NaN3 in R-3m, +3% uniaxial strain along [0001]; LDA; mean electron mass 1.34 electron masses
Al2PSb in P-4m2, tetragonal, at 1 GPa; SCAN; mean electron mass 0.26 electron masses
ZnTe (zinc telluride), -1.5% biaxial strain in the (110) plane; PBEsol+D3(BJ); mean electron mass 0.10 electron masses [expt.: unstrained ZnTe (F-43m): electron mass = 0.124 m_e]
cubic dilithium sulfide; r2SCAN; mean electron mass 0.39 electron masses